With HSE06 on r²SCAN geometries, we obtain for an H atom (neighbours Ga at 1.63 Å (which has 3 O), Zn at 1.81 Å (3 O); nearest O at 2.84 and 2.85 Å) at an O vacancy holding two H (charge +2; as one H on metal and a hydroxyl; the missing O was bonded to 1 In, 1 Ga and 1 Zn; nearest metals Ga at 1.6 Å, Zn at 2.0 Å, Zn at 3.0 Å, In at 3.0 Å and In at 3.6 Å) in amorphous InGaZnO4 of low density (5.24 g/cm³) (remark: such values missed their lab check, which had only other elements; a learned potential made the glass) a quadrupole coupling C_Q of ²H of 0.075 MHz and a field-gradient asymmetry η of 0.20.